Simulation summary

We ran r2SCAN+rVV10 on TlSrSe2 (No. 166) (non-spin-polarized) and found that its volume is 29 Å³ per atom.